DFT results

CrSe$_{4}$Ta$_{2}$Te$_{2}$ [P3m1, no. 156] | PBEsol+DMFT (remark: not the ground state) | largest screened d-shell local moment in the paramagnetic phase 1.687 μB | largest instantaneous d-shell moment m$_{inst}$ 2.638 μB
Hf2TiMoN2 [Amm2] | rev-vdW-DF2 | density of electronic states g(E) within roughly 0.4 eV on either side of the Fermi level 0.554 states/eV per atom
Cl$_{2}$CuGaI$_{2}$ [P1, no. 1], neutral I monovacancy (site 2 of 2), 36-atom simulation cell | SCAN+rVV10 | net magnetic moment of the simulation cell (spin only) 1 μB | maximum atom-resolved spin moment 0.301 μB
MgMn$_{4}$O$_{8}$ [C2, no. 5] | r²SCAN | maximum atom-resolved spin moment 3.598 μB
BiCaLi(001) surface [Pnma, no. 62], 12.6 Å thick layer | HSE06 (remark: doubtful: it includes the strain energy of another functional's geometry) | E$_{surf}$ 0.71 J m⁻²
Ag8Al3 [C2/m] | r2SCAN+D3(BJ)-ATM+SOC (remark: doubtful: it includes the strain energy of another functional's geometry) | ΔH$_{f}$ -0.04 eV/atom
GaIn$_{8}$Mg$_{6}$ [R-3, no. 148], neutral In monovacancy (next to 1 Ga, 7 In and 5 Mg), 30-atom simulation cell | rVV10 | density of electronic states g(E) within roughly 0.4 eV on either side of the Fermi level 0.424 states/eV per atom
AlBaGeZn$_{2}$ [I4mm, no. 107] | r2SCAN+SOC | ΔH$_{f}$ -0.37 eV/atom
Se$_{6}$Sn$_{2}$V [C2/m, no. 12] | PBEsol+DMFT | largest screened d-shell local moment in the paramagnetic phase 1.290 μB | largest instantaneous d-shell moment m$_{inst}$ 2.074 μB | mass enhancement m*/m 2.074
Zr2TiS3Se3, Sn substituting for Zr (next to 3 S and 3 Se) in a sheet, 1 in 6 | PBEsol (remark: doubtful) | ionization potential (IP) 5.93 eV
Co$_{2}$P$_{2}$Y(100) surface [P4/nmm, no. 129], 7.7 Å thick layer | r²SCAN | E$_{surf}$ 1.54 J m⁻²
P$_{2}$S$_{3}$ (diphosphorus trisulfide) [Pmn2$_{1}$, no. 31], two-dimensional structure, 2 layers thick | LDA | ionization potential (IP) 6.08 eV